Calculated properties

We ran MS2 on TiTeSe4O12 [P-1] (remark: doubtful: it includes the strain energy of another functional's geometry) and found that its mixing energy relative to TeSe2O6 and TiSe2O6 in the P21/c structure is 1.766 meV per atom.